formula; symmetry; system; method; remark; result; measured
ordered Na0.75Li0.25S; P-6m2; -; PET-OMAD-S (machine-learned potential); without LO-TO splitting; highest phonon wavenumber at q = 0 (without LO–TO splitting) 459 1/cm; -
ordered Ge0.1Si0.9; I-4; B_Si (site 1 of 3), 1-in-27 replacement; DFT-r2SCAN; -; "theoretical largest energy gap near the Fermi level 0.662 eV; theoretical occupied-unoccupied gap 0.000 eV"; -
W (wolfram); -; (110) slab, 6.8-Å-thick slab; spline MEAM (force field); -; E_surf 2.93 J/m2; W (Im-3m): mean surface energy 2.9 J/m² (crystal-vapour)
In2PBr; Pmn21; 2D slab, 1-layer; HSE06@PBE; -; E_vac − E_CBM 5.15 eV; -
NaI; Fm-3m; -; DFT-r2SCAN; -; "theoretical largest energy gap near the Fermi level 4.448 eV; theoretical occupied-unoccupied gap 4.448 eV"; band gap 5.86 eV
ordered Sn0.0625Ge0.0625Si0.875; P-4m2; -; DFT-r2SCAN; -; "lattice parameter a 7.813 Å; c-axis lattice parameter 5.512 Å"; -
AlB2-type yttrium disilicide; -; -; DFT-PBE; -; density of states within about 0.4 eV of the Fermi energy 0.516 states/eV per atom; -
SnCSi6; Pm; -; GFN1-xTB (tight binding); -; ΔE_mix vs. P3m1 SnSi3 and P3m1 CSi3 -40.42 meV per atom; -
ordered Mg0.5Zn0.5O; R-3m; (10-10) slab, 3.5-Å-thick slab; DFT-PBE; doubtful: it includes the strain energy of another functional's geometry; E_surf 1.41 J/m2; -
Sb2Te3; -; sheet; revPBE; -; ionization energy 4.75 eV; -
Ga2CS; R3m; (11-20) slab, 3.5-Å-thick slab; PBE+D3(BJ); -; ionization energy 5.49 eV; -
Sc3BiSe2Te2S2; -; 2D slab; DFT-PBE; -; "average nearest-neighbor distance ⟨d_NN⟩ 2.668 Å; separation of the outermost nuclei along the surface normal 6.895 Å; lattice parameter a 3.979 Å; lattice constant b 6.927 Å; average nearest-neighbor distance around Te (CN = 3) 2.880 Å; average nearest-neighbor distance around S (CN = 3) 2.573 Å"; -